Simulation summary

pristine Ir(111), surface Ir atom (bonded to 9 Ir, and to Br of the adsorbate; level with the adsorbate-free surface's top heavy atom; one of 3 alike) beside reacted HBr (split into Br (on Ir) and H (on Ir)), adsorbed at a surface density of 0.98 × 10¹⁴ per cm²; PBEsol ΔSCF on r²SCAN+rVV10 geometries (remark: other products may be lower); core-level Ir 4f7/2 binding energy (from the Fermi level, calibrated to one measured line) 60.46 eV; core-level Ir 4f7/2 binding-energy shift (relative to the substrate's own line) -0.34 eV